DFT results

Task: estimate the PBE result for the (0001) face of β-Sn3N4 (6.9 Å thick film).
Answer: electron affinity 5.55 eV

Q: What does PBE+D3 give for the (11-20) face of InGa2SbAs2 (P3m1) (6.4 Å thick film)?
A: The electron affinity is 4.48 eV.